## Y2V2O7 [Fd-3m]
classical Monte Carlo in a field (on HSE06's couplings and r2SCAN+U's moments) results
maximum volumetric magnetic entropy change for a field change of 5 T: 35 mJ/(cm³ K)
peak magnitude of ΔS_M for μ₀ΔH = 5 T: 6.6 J/(kg K)

## AlVO3 [R3c]
classical Monte Carlo in a field (on HSE06's couplings and r2SCAN+U's moments) results
maximum volumetric magnetic entropy change for a field change of 5 T: 67 mJ/(cm³ K)
peak magnitude of ΔS_M for μ₀ΔH = 5 T: 14.8 J/(kg K)